Calculated properties

delafossite CuAlO2 in R-3m, +3% biaxial strain in the (10-10) plane; r2SCAN; E_strained − E_unstrained 25.67 meV/atom; direction-averaged in-plane stress σ_ip (positive for tension) 13.06 GPa
Hg3SeTe2 in I-4m2, -0.75% uniaxial strain along [100]; r2SCAN; E_strained − E_unstrained 0.209 meV/atom; uniaxial stress (+ tensile, − compressive) -0.280 GPa
KSnS3 in #2, (001) plane strained biaxially by -4.5%; PBEsol; E_strained − E_unstrained 9.989 meV/atom; direction-averaged in-plane stress σ_ip (positive for tension) -1.309 GPa
Ga3AlP2As2 in #156, ε = +2.4% along [1-100], all other strain components zero; MACE-MPA-0 (machine-learned potential); E_strained − E_unstrained 5.123 meV/atom; uniaxial stress (+ tensile, − compressive) 3.026 GPa